PBEsol run on CsLiMgS2 (space group C2/m), Br substituting for S (5-fold site), 1 in 12 (remark: doubtful) finished: energy of substitution = 1.6 eV
PET-OMAD-S (machine-learned potential) run on Y₂Pt₃CuGa₄ (space group C222), scandium-on-yttrium substitution, 1 of 6 replaced finished: energy of substitution = 0.6 eV
LDA run on FeGa3 (space group P42/mnm), Hf substituting for Ga (2-fold site), 1 in 24 (remark: doubtful: it includes the strain energy of another functional's geometry) finished: energy of substitution = 0.8 eV
SevenNet-0 (machine-learned potential) run on fluorite-type PtAl₂, manganese-on-platinum substitution, 1 of 8 replaced finished: energy of substitution = 2.4 eV
HSE06 run on BaCu₂Si (space group R-3m), nickel-on-copper substitution, 1 of 16 replaced (remark: doubtful: it includes the strain energy of another functional's geometry) finished: energy of substitution = -0.4 eV
PBEsol run on geikielite (MgTiO₃) (space group R-3), palladium-on-titanium substitution, 1 of 8 replaced finished: energy of substitution = 8.5 eV
PET-OMat-S (machine-learned potential) run on Fe2Si (space group P-3m1), Al substituting for Fe (next to 3 Fe and 5 Si), 1 in 24 finished: energy of substitution = 0.9 eV
PBEsol run on Zr₂MoRh (space group P4/mmm), tungsten-on-molybdenum substitution, 1 of 8 replaced finished: energy of substitution = 0.3 eV
rev-vdW-DF2 run on wurtzite AlN (space group P6₃mc), chlorine-on-nitrogen substitution, 1 of 36 replaced (remark: doubtful: it includes the strain energy of another functional's geometry) finished: energy of substitution = 7.8 eV
PBEsol run on Sc4C3 (space group I-43d), Nb substituting for Sc, 1 in 16 (remark: doubtful) finished: energy of substitution = 0.8 eV
MACE-MPA-0 (machine-learned potential) run on Cu2CoSnS4 (space group I-42m), Pb substituting for Cu, 1 in 8 finished: energy of substitution = 0.9 eV
PBEsol run on Sn₃Si₄C₃ (space group P1), boron-on-carbon substitution (site 3 of 3), 1 of 9 replaced finished: energy of substitution = -0.5 eV
mBEEF run on RuSn₂ (space group I4/mcm), cadmium-on-ruthenium substitution, 1 of 8 replaced (remark: doubtful: it includes the strain energy of another functional's geometry) finished: energy of substitution = 0.6 eV
r2SCAN run on Cd₂GeAs₄ (space group Pnma), sodium-on-cadmium substitution, 1 of 8 replaced finished: energy of substitution = -0.1 eV
PBEsol run on Ca₂SnO₄ (space group Pbam), indium-on-calcium substitution, 1 of 8 replaced finished: energy of substitution = 4.7 eV
PET-OMat-S (machine-learned potential) run on CdHg3STe3 (space group Amm2), As substituting for S, 1 in 4 finished: energy of substitution = 0.8 eV